DFT results

- As1 Ga3 P2 in I4̄m2: MACE-MPA-0+D3(BJ) (machine-learned potential) bulk modulus B0 83 GPa